DFT results

## (11-20)-oriented N-phase NaNbO3 surface, 11.0-Å-thick slab
r2SCAN meta-GGA results
γ_surf: 1.01 J/m2

## (010)-oriented VSn2 surface [No. 70], 4.7-Å-thick slab
r2SCAN meta-GGA results
γ_surf: 0.96 J/m2

## (11-20)-oriented CuZn surface [No. 166], 7.8-Å-thick slab
DFT-LDA results
γ_surf: 1.62 J/m2

## (10-10)-oriented YGaPb surface [No. 189], 6.6-Å-thick slab
SevenNet-0 (machine-learned potential) results
γ_surf: 0.75 J/m2

## ZrO2 [Pca21], (100) surface, 5.3 Å film
DFT (PBE) results
remark: doubtful: it includes the strain energy of another functional's geometry
γ_surf: 1.02 J/m2
observed: ZrO2 (monoclinic, P21/c): mean surface energy 1.9 J/m² (surface enthalpy, derived from calorimetric data)

## (110)-oriented Fe2CoCu surface [No. 47], 4.2-Å-thick slab
DFT (PBE) results
γ_surf: 1.91 J/m2

## (100)-oriented Ca2CuO2Cl2 surface [No. 139], 5.7-Å-thick slab
MACE-MPA-0 (machine-learned potential) results
γ_surf: 0.88 J/m2

## (001)-oriented MnP-type PdSi surface, 12.2-Å-thick slab
MACE-MPA-0 (machine-learned potential) results
γ_surf: 1.47 J/m2